Simulation summary

formula, space group, system, method, remark, result
monoclinic GeSi₄C, Cm, -, GGA-PBE, -, N(E) within ~0.2 eV of EF 0.073 states/eV per atom
tetragonal MoCrNi₂, P4/mmm, "(001) biaxial strain, ε = +2.4%", PBEsol+SOC, doubtful, N(E) within ~0.2 eV of EF 1.242 states/eV per atom; ⟨vF⟩ 2.879 10⁵ m/s
RuCoNi2Al4, R-3m, -1.6% biaxial strain in the (0001) plane, revPBE, -, N(E) within ~0.2 eV of EF 0.464 states/eV per atom; spin polarisation in the vicinity of the Fermi level 11.79 %; highest spin magnetic moment among all atomic sites 0.718 Bohr magnetons
AgAl, P213, -, GGA-PBEsol, -, N(E) within ~0.2 eV of EF 0.247 states/eV per atom
ZnAl, Pm-3m, on the lattice of ZnRh, r²SCAN, -, N(E) within ~0.2 eV of EF 0.298 states/eV per atom; ⟨vF⟩ 16.74 10⁵ m/s; elastic tensor component C11 105.2 GPa; elastic tensor component C12 163.7 GPa; elastic tensor component C44 60.64 GPa
trigonal InBP₂, P3m1, uniaxial strain ∥ [0001]: +2%, revPBE, -, N(E) within ~0.2 eV of EF 0.124 states/eV per atom; strain-induced change in total energy 5.281 meV atom⁻¹; longitudinal stress in uniaxial tension (+) or compression (−) 3.907 GPa
hexagonal Ti₆SiSb, P6̄m2, under 7.5 GPa pressure, revTPSS, -, N(E) within ~0.2 eV of EF 1.042 states/eV per atom
monoclinic ordered Hf₀.₅Ti₀.₅Si₀.₅Ge₀.₅, Pm, "(001) biaxial strain, ε = -3%", GGA-PBEsol, -, N(E) within ~0.2 eV of EF 0.356 states/eV per atom; mean in-plane normal stress in the tension-positive convention -8.105 GPa
orthorhombic LaPt₂GeGa, Pmm2, cell parameters taken from LaPt₂GeSi, GGA-PBEsol, -, N(E) within ~0.2 eV of EF 0.538 states/eV per atom
AuAg, Pm, -, GGA-PBE, -, N(E) within ~0.2 eV of EF 0.256 states/eV per atom
cubic Co₂PdGe, Fm3̄m, cell parameters taken from Co₂NiGe, GGA-PBEsol, -, N(E) within ~0.2 eV of EF 1.192 states/eV per atom; ⟨vF⟩ 2.521 10⁵ m/s; spin polarisation in the vicinity of the Fermi level -56.62 %; highest spin magnetic moment among all atomic sites 0.923 Bohr magnetons
Ga5PAs2Sb2, R3m, at 3 GPa, GGA-PBE, doubtful, N(E) within ~0.2 eV of EF 0.026 states/eV per atom
cubic perovskite europium titanate, -, "(110) biaxial strain, ε = +2.4%", GGA-PBEsol, doubtful, N(E) within ~0.2 eV of EF 0.776 states/eV per atom; spin polarisation in the vicinity of the Fermi level 74.11 %
orthorhombic MnPC, Pmm2, cell parameters taken from RePC, GGA-PBEsol, -, N(E) within ~0.2 eV of EF 0.415 states/eV per atom; spin polarisation in the vicinity of the Fermi level -44.30 %; highest spin magnetic moment among all atomic sites 3.444 Bohr magnetons
monoclinic Pt₂CuAl₅, Pm, -, GGA-PBE, -, N(E) within ~0.2 eV of EF 0.300 states/eV per atom
cubic zirconium nitride, -, "(001) biaxial strain, ε = -3%", LDA, -, N(E) within ~0.2 eV of EF 0.300 states/eV per atom; ⟨vF⟩ 10.82 10⁵ m/s; strain-induced change in total energy 50.76 meV atom⁻¹; mean in-plane normal stress in the tension-positive convention -25.28 GPa
β′-TaRu, -, "(110) biaxial strain, ε = -1%", GGA-PBEsol, -, N(E) within ~0.2 eV of EF 0.972 states/eV per atom; ⟨vF⟩ 4.967 10⁵ m/s; strain-induced change in total energy 2.957 meV atom⁻¹; mean in-plane normal stress in the tension-positive convention -3.110 GPa
B3AlP2As2, R3m, -, GGA-PBE, -, N(E) within ~0.2 eV of EF 0.161 states/eV per atom
orthorhombic Mg₂CuZnO₄, Amm2, -, r²SCAN, -, N(E) within ~0.2 eV of EF 0.448 states/eV per atom; spin polarisation in the vicinity of the Fermi level -99.98 %; highest spin magnetic moment among all atomic sites 0.636 Bohr magnetons
hexagonal tantalum ditelluride, P6₃/mmc, -, LDA, -, N(E) within ~0.2 eV of EF 0.900 states/eV per atom
rhombohedral Li₃Ag₃Sn₂, R3m, uniaxial strain ∥ [11̄00]: -1%, rSCAN, -, N(E) within ~0.2 eV of EF 0.242 states/eV per atom
Au4Ge3, R-3m, -, LDA, -, N(E) within ~0.2 eV of EF 0.328 states/eV per atom
orthorhombic NiZnSn₈, C222, "(100) biaxial strain, ε = +0.75%", LDA, -, N(E) within ~0.2 eV of EF 0.489 states/eV per atom
CuSe, Fm-3m, -, GGA-PBE, -, N(E) within ~0.2 eV of EF 0.534 states/eV per atom; ⟨vF⟩ 8.048 10⁵ m/s
Hf2Ti2TaN5, Imm2, -, LDA, -, N(E) within ~0.2 eV of EF 0.414 states/eV per atom
rhombohedral InGaNAs, R3m, "(0001) biaxial strain, ε = +2.4%", GGA-PBEsol, -, N(E) within ~0.2 eV of EF 0.258 states/eV per atom
tetragonal K₂CoNiF₆, P4/mmm, -, GGA-PBE, "doubtful: a missing or small moment may come from starting with too little spin, or none", N(E) within ~0.2 eV of EF 0.532 states/eV per atom
Rb2Sn2O5, P4/mmm, -2.4% uniaxial strain along [100], GGA-PBE, -, N(E) within ~0.2 eV of EF 0.092 states/eV per atom; strain-induced change in total energy 1.449 meV atom⁻¹; longitudinal stress in uniaxial tension (+) or compression (−) -1.142 GPa
AgPd2Ge, Fm-3m, -, GGA-PBEsol, -, N(E) within ~0.2 eV of EF 0.494 states/eV per atom; ⟨vF⟩ 6.985 10⁵ m/s
hexagonal BaSn₅, P6/mmm, -, GGA-PBEsol, -, N(E) within ~0.2 eV of EF 0.500 states/eV per atom
tetragonal MnCo₄Ni₃, P4̄m2, uniaxial strain ∥ [001]: +2%, GGA-PBE, -, N(E) within ~0.2 eV of EF 0.941 states/eV per atom; spin polarisation in the vicinity of the Fermi level -37.98 %; highest spin magnetic moment among all atomic sites 3.032 Bohr magnetons
cubic SrVO3, Pm-3m, -, LDA, -, N(E) within ~0.2 eV of EF 0.337 states/eV per atom